DFT results

r2SCAN meta-GGA run on Ag at the Σ11 (113)[1-10] symmetric tilt grain boundary in fcc Rh, substituting for Rh 1.3 Å from the boundary plane, one solute atom per 0.84 nm² (remark: this method missed its lab check) finished: solute segregation energy, referenced to a substitutional site in bulk Rh (negative values favour segregation) = -0.17 eV